Calculated properties

AlN (aluminum nitride) in P6$_3$mc, No. 186, (10$\bar{1}$0) cleavage through a layer of substitutional Se on N sites, hexagonal wurtzite, selenium sheet concentration 1.62 atoms per nm² or 1 for every 4 primitive 2D cells, uncharged cell, split between atomic planes spaced 1.79 Å, each surface exposing both Al and N by r2SCAN+rVV10 on r2SCAN geometries (remark: not checked against measurements; may depend on the slab's thickness) => change in relaxed ideal work of fracture per Se atom (energy at the new surface minus that in the bulk, negative if embrittling) -5.39 eV, relative change in relaxed work of separation with respect to the pure crystal -26.7 %, ideal work of separation to form two relaxed surfaces 3.84 J/m2